Computed values

Crystal	System	Theory	Result
wurtzite AlN	Tc dopant on an Al site (Tc_{Al}), q = +1, S = 1/2, approximate Cs symmetry	r2SCAN on HSE06 geometries	integrated spin density summed over all Al sites 0.05 electrons; integrated spin density summed over all N sites 0.18 electrons; integrated spin density summed over all Tc sites 0.77 electrons
sapphire (Al2O3)	La–La defect pair (La_{Al}–La_{Al}), -1 charge state, S = 1/2, symmetry close to C1	r2SCAN on HSE06 geometries	integrated spin density summed over all Al sites 0.08 electrons; integrated spin density summed over all La sites 0.58 electrons; integrated spin density summed over all O sites 0.34 electrons